| Formula | Space group | Functional | Result |
|---|---|---|---|
| tetragonal Sr₂NiZn₃Ga₄ | P-4m2 | DFT-r2SCAN | mean Bader charge (Sr) 1.37 e; mean Bader charge (Ni) -0.48 e; mean Bader charge (Zn) -0.30 e; mean Bader charge (Ga) -0.33 e |
| monoclinic ordered K₂.₅Na₀.₅CeS₃O₁₂ | C2/m | r2SCAN+U | electron density of states mass 33 m_e; effective density of conduction states at 300 K 4.7e+21 per cm³; distance to the next conduction band of its spin 0.00 eV; distance to the conduction bottom of the other spin 0.89 eV; hole density of states mass 27 m_e; effective density of valence states at 300 K 3.5e+21 per cm³ |
| hexagonal Tl₃AgI₅ | P-62c | r2SCAN+rVV10 | distance to the next valence band 0.00 eV |
| orthorhombic Rb₂NaInSb₂ | Ibam | r2SCAN+rVV10 shifted to the HSE06 gap | calculated onset above band gap 0.38 eV; onset of direct absorption at 10 per μm 2.03 eV; direct absorption at 589 nm 12 per μm; efficiency of an ideal solar cell 0.5 μm thick by direct absorption 22.2 % |